First-principles data

A gain peak (mostly the Si-H stretch of SiH3 bonded to Si) in the infrared difference spectrum (after less before, reacting groups only, field normal to the surface, 20 cm-1 line width) of the step SiH4(g) → SiH3* + H* (at two bonded surface atoms (bare Si and bare Si)) on otherwise H-passivated (110) surface of Si (cell covering 1.3 square nanometres) was studied in r2SCAN+rVV10 (remark: not checked against measurements; this method's intensities are noisy on Si and Ge, and weak ones by twofold or more; the product may have lower forms), where its height-matched single-line IR intensity gained per simulation cell equals 27 km/mol.
Within r2SCAN+rVV10, a gain peak (mostly the O-H stretch of hydrogen-bonded OH bonded to Si; the higher in wavenumber of 2 such) in the infrared difference spectrum (after less before, reacting groups only, field normal to the surface, 20 cm-1 line width) of the step O-H* + O-Hf(C5H5)(NMe2)2* → (O)2Hf(C5H5)(NMe2)* + HNMe2 (earlier: HfCp(NMe2)3 binds at O-H and loses NMe2 as HNMe2) on OH-terminated amorphous SiO2 (4.1 OH nm⁻²) (cell covering 1.5 square nanometres) (remark: not checked against measurements; one small patch, and a learned potential made the glass; the product may have lower forms) is found to have a height-matched single-line IR intensity gained per simulation cell of 15 km/mol.